ZnVO3 [Pnma], (001) surface, 7.5 Å film | r²SCAN | mean distance to the nearest neighbour 1.862 Å | distance between the film's outermost nuclei 6.744 Å | shortest distance between two atoms 1.669 Å
In3Te2, film with its surfaces parallel to the (11-20) planes, about 9 Å thick, with Ga for the outermost In | DFT-LDA | work function 4.50 eV
Sr2Pt4NiGe3 [P-4m2, no. 115] | GGA-PBEsol | elastic constant C33 167.8 GPa | elastic constant C44 40.41 GPa | Poisson's ratio (Hill average) 0.409
Zr2PtGe2 [P4/mbm, no. 127] | r²SCAN | lattice constant a 6.567 Å | lattice constant c 4.125 Å | density 9.760 g/cm³ | mean distance to the nearest neighbour 2.600 Å | shortest distance between two atoms 2.475 Å
MoFeRh14 [P4/mmm, no. 123], V_Rh^× center (site 1 of 5), 32-atom cell, from the pure elements | r²SCAN | formation energy 1.81 eV
ZrAu2Al (10-10) surface [P6_3/mmc, no. 194], 7.6 Å film | GGA-PBEsol | surface energy 1.86 J/m²
CdZn2S2Se (11-20) surface [R3m, no. 160], 7.9 Å film | HSE | calculated band gap 2.95 eV
BaBi2O6 [Fddd], (010) surface, 4.0 Å film | MACE-MPA-0 (machine-learned potential) | surface energy 0.57 J/m²
CsBr3 [Pnma, no. 62], Se_Br center (4-fold site), 1 in 24 | r²SCAN+D3(BJ) (remark: doubtful) | calculated widest gap near the Fermi level 1.122 eV
MoPd4 [I4/m, no. 87], Mo_Pd^× center, 30-atom cell, Mo-rich | HSE (remark: doubtful: it includes the strain energy of another functional's geometry) | formation energy 0.43 eV
Y3ScAg2 [P4/mmm], (101) surface, 13.6 Å film | DFT-LDA | calculated band gap 0.00 eV
PuOs2Si2 (100) surface [I4/mmm, no. 139], 8.2 Å film | PBEsol+SOC | density of states within about 0.2 eV of the Fermi level 1.730 states/eV per atom | largest spin moment on one atom 4.684 μB | largest orbital moment on one atom, in size 2.793 μB
RhPt5 [Cmmm], (100) surface, 9.7 Å film | r²SCAN | surface energy 2.15 J/m²
Cs2NaTlF6 [Fm-3m, no. 225], V_Cs^× center, 40-atom cell | r²SCAN+D3(BJ)-ATM | net spin moment of the cell 1 μB | largest spin moment on one atom 0.042 μB
MgScGa, (110) film, about 9 Å thick, with La for the outermost Sc | GGA-PBEsol | density of states within about 0.2 eV of the Fermi level 0.332 states/eV per atom
WRh3 (10-10) surface [P6_3/mmc, no. 194], 14.1 Å film | r²SCAN | surface energy 2.60 J/m²
Au5Sn4 [I4/m, no. 87] | GGA-PBEsol (remark: without LO-TO splitting) | highest zone-center phonon 166 cm⁻¹
Cd6S5Te [Cm, no. 8] | r²SCAN+D3(BJ)-ATM | calculated widest gap near the Fermi level 0.929 eV | calculated gap between filled and empty levels 0.929 eV
CaGa4O7 [C2/c, no. 15], Pd_Ga center (site 1 of 2), 6.25% Pd | r²SCAN | net spin moment of the cell 1 μB | largest spin moment on one atom 0.514 μB
HfNbAu [P4/nmm, no. 129] | SevenNet-0 (machine-learned potential) | formation energy -0.38 eV per atom
ordered GaTe0.25S0.75 [P3m1, no. 156], As_Te center, 1 in 4 | HSE06+D3(BJ) (remark: doubtful: it includes the strain energy of another functional's geometry) | substitution energy 0.44 eV
Si2Se, two-dimensional (2D) nanosheet | DFT-LDA | electron affinity 4.86 eV
Ti4VGe3 [I4/mcm, no. 140] | HSE12s | density of states within about 0.4 eV of the Fermi level 0.509 states/eV per atom
ScHf4Rh5 (101) surface [P4/mmm, no. 123], 6.3 Å film | r²SCAN | mean distance to the nearest neighbour 2.592 Å | distance between the film's outermost nuclei 5.481 Å | shortest distance between two atoms 2.513 Å